DFT results

methylated amorphous SiO2 (a model of SiOCH), with 2.8 Si-CH3 and 1.4 OH per nm², reaction O-H* + Ru(EtCp)2 → O-Ru(EtCp)* + EtCpH (Ru(EtCp)2 = bis(ethylcyclopentadienyl)ruthenium) at a full inhibitor layer of hexamethyldisilazane (bound by SiMe3(NHSiMe3) + H* → SiC3H9* + SiC3H11N; 0.7 per nm²), 1.45 nm² cell by ωB97M-V//r²SCAN+rVV10 (remark: not checked against measurements; one patch of a glass that a learned potential made; the slab may have a lower form) => transition-state energy (relative to the separated reactants) 1.95 eV, activation barrier (from the adsorbed state) 2.78 eV, shift of the transition-state energy by the inhibitor (inhibited less uninhibited surface, each at its best site) 0.50 eV, reaction energy (from the separated reactants to the adsorbed products) 1.04 eV, reaction energy (from the separated reactants to the separated products) 2.53 eV
β-Si3N4(0001) with 6.0 OH and 6.0 NH per nm², reaction N-H* + Mo(C6H6)2 → N-Mo(C6H6)(C6H6·H)*, 1.50 nm² cell by r²SCAN+rVV10 (remark: this method missed its lab check on barriers; a higher saddle may lie on the way; a lower path may exist; a structure isn't fully relaxed; from a constrained structure, not a true saddle; its electronic state is in doubt; the path was followed in a higher electronic state; the saddle may be that of another motion; the slab has a lower form) => transition-state energy (relative to the separated reactants) 2.01 eV